crystal	theory	Hirshfeld partial charge on the Sc atom of the first product [e]	r(H-H) for the newly formed bond in product 2 [Å]	Mayer bond order of the new H-H bond in the second product
gas-phase abstraction Sc(MeCp)3 + H → Sc(cyclo[C(CH2)CHCHCHCH])(MeCp)2 + H2	ωB97X-D3(BJ)	0.38	0.76	1.00